Computed values

With r2SCAN+rVV10, we obtain for BeZnSn2As4 [I-4] a theoretical smallest valence-to-conduction band separation at the same k-point of 0.83 eV.
Calculations on AgAl3As2Se2 [P-4m2] with HSE06+D3 yield a theoretical smallest valence-to-conduction band separation at the same k-point of 2.21 eV, a theoretical Eg (with SOC) of 2.09 eV, a calculated density of 4.49 g/cm3 and an energy above the lowest-energy combination of other phases of 33 meV atom⁻¹.
Calculations on Bi2Sn2Te5 [P-3m1] with HSE yield a theoretical smallest valence-to-conduction band separation at the same k-point of 0.56 eV.
Calculations on CaMgS2 [R-3m] with HSE yield a theoretical smallest valence-to-conduction band separation at the same k-point of 4.68 eV, a calculated density of 2.63 g/cm3 and an energy above the lowest-energy combination of other phases of 30 meV atom⁻¹.